First-principles data

At the r2SCAN+rVV10 level, HfSe₃TeZr [P3m1] (remark: without LO-TO splitting) shows an ω_max(Γ) of 252 cm^-1.
According to DFT (PBEsol), La₂Se₃Sr [P-3m1] has an average volume per atom of 28 Å^3/atom.